crystal & system & functional & average bond distance between Sn and the phosphoryl O of the ligand [Å] & mean tin–oxygen distance for coordinated OH⁻ [Å] & mean bond length ⟨Sn–O$_w$⟩ [Å] & hydrogen-bond number N$_{HB}$ (donor: solute, acceptor: outer waters) & number of hydrogen bonds accepted from outer-sphere water molecules \\
\hline
Sn(HPO$_4$)(OH)$_4$(H$_2$O)²⁻ (aq) & octahedral, singlet, ligand bound by 1 phosphoryl O, protonated at phosphoryl O; ligand, in any protonation state: phosphate & B3LYP-D4/C-PCM with 12 explicit outer waters & 2.135 & 2.058 & 2.216 & 2 & 10 \\